DFT results

[r²SCAN] L12 FePd3 (311) [Pm-3m, cubic], film 6.9 angstroms in thickness: average distance from each atom to its closest neighbor = 2.502 Å, film thickness (nucleus to nucleus) = 5.640 Å, minimum distance between any two atoms = 2.414 Å
[r²SCAN] AlPt5 (010) [Cmmm, orthorhombic], film 5.8 angstroms in thickness: average distance from each atom to its closest neighbor = 2.670 Å, film thickness (nucleus to nucleus) = 3.660 Å, minimum distance between any two atoms = 2.668 Å
[r²SCAN] Au4Pd2Sr (100) [I4/mmm, tetragonal], film 10.4 angstroms in thickness: average distance from each atom to its closest neighbor = 2.782 Å, film thickness (nucleus to nucleus) = 9.631 Å, minimum distance between any two atoms = 2.677 Å
[r²SCAN] NbW3Mo6 [P21/m], (010) surface, 4.4 Å film: average distance from each atom to its closest neighbor = 2.563 Å, film thickness (nucleus to nucleus) = 2.227 Å, minimum distance between any two atoms = 2.543 Å
[r²SCAN] AlAu (100) [I4/mcm, tetragonal], film 13.1 angstroms in thickness: average distance from each atom to its closest neighbor = 2.531 Å, film thickness (nucleus to nucleus) = 10.78 Å, minimum distance between any two atoms = 2.482 Å
[r²SCAN] IrRbTe2 (11-20) [R-3m, rhombohedral], film 6.2 angstroms in thickness: average distance from each atom to its closest neighbor = 2.878 Å, film thickness (nucleus to nucleus) = 5.465 Å, minimum distance between any two atoms = 2.573 Å
[HSE06] O6PtSrW (11-20) [P312, trigonal], film 5.2 angstroms in thickness: average distance from each atom to its closest neighbor = 1.867 Å, film thickness (nucleus to nucleus) = 4.916 Å, minimum distance between any two atoms = 1.741 Å
[PBEsol] Ba2AgIn2 [C2/m], (010) surface, 7.8 Å film: average distance from each atom to its closest neighbor = 2.974 Å, film thickness (nucleus to nucleus) = 7.600 Å, minimum distance between any two atoms = 2.748 Å